We ran r2SCAN on Ni2Pt (I4/mmm) and found that its shear modulus is 96 GPa and its Young's modulus is 254 GPa.